DFT results

V2Se (P4/nmm, No. 129)
functional: rev-vdW-DF2
D(E) averaged from about 0.2 eV below to about 0.2 eV above EF: 0.831 states/eV per atom

Ca2LaPt2PdGa3 (Amm2, No. 38), under 3 GPa pressure
functional: SG4
D(E) averaged from about 0.2 eV below to about 0.2 eV above EF: 0.547 states/eV per atom

TiRh3 (Pm-3m, No. 221), +3.6% (110) biaxial strain, out-of-plane dimension fixed
functional: LDA
remark: doubtful: the k-mesh, or the interpolation on it, may be too coarse
D(E) averaged from about 0.2 eV below to about 0.2 eV above EF: 1.079 states/eV per atom

MgTaBi (P4/nmm)
functional: LAK
D(E) averaged from about 0.2 eV below to about 0.2 eV above EF: 0.586 states/eV per atom

ScAl2Ga6 (P6/mmm)
functional: PBEsol
remark: doubtful: the k-mesh, or the interpolation on it, may be too coarse
D(E) averaged from about 0.2 eV below to about 0.2 eV above EF: 0.406 states/eV per atom

Y2Ni2Ga3 (C2/m), +4.5% shear strain between [010] and [001]
functional: r2SCAN
D(E) averaged from about 0.2 eV below to about 0.2 eV above EF: 0.668 states/eV per atom
energy relative to the unstrained structure: 8.164 meV/atom
τ_shear: 3.359 GPa

Fe5SbAs3 (Imm2, No. 44), shear strain of +6.75% between the [001] and [100] directions
functional: HSE06
D(E) averaged from about 0.2 eV below to about 0.2 eV above EF: 0.263 states/eV per atom
spin polarization near EF: 5.31 %
maximum local spin moment: 2.913 μ_B

La4ZnPdN4 (Cmmm, No. 65)
functional: PBEsol
D(E) averaged from about 0.2 eV below to about 0.2 eV above EF: 0.380 states/eV per atom

MnAl2Si (P63/mmc, No. 194)
functional: PBEsol
D(E) averaged from about 0.2 eV below to about 0.2 eV above EF: 0.435 states/eV per atom

Pd2Zn3 (P-3m1, No. 164), biaxially strained by +1% in the (0001) plane
functional: SCAN
D(E) averaged from about 0.2 eV below to about 0.2 eV above EF: 0.351 states/eV per atom

MoNiCuAl (P4mm, No. 99), biaxially strained by -2% in the (100) plane
functional: r2SCAN
D(E) averaged from about 0.2 eV below to about 0.2 eV above EF: 0.485 states/eV per atom
average Fermi velocity: 4.775 10⁵ m/s

NiPtBi3 (P21/m), at 6 GPa
functional: HSE06
D(E) averaged from about 0.2 eV below to about 0.2 eV above EF: 0.358 states/eV per atom